Cs2BaSnF6 [R3] by r2SCAN → formation energy -3.09 eV per atom
rhombohedral Rb3Ni3PtO8 [#167] by r2SCAN+U → volume 13.5 Å³ per atom
triclinic TaSe2Cl2 [#2] by r2SCAN+rVV10 → volume 23.6 Å³ per atom
RbNaS [P4/nmm] by r2SCAN → net magnetic moment 0.00 μB per atom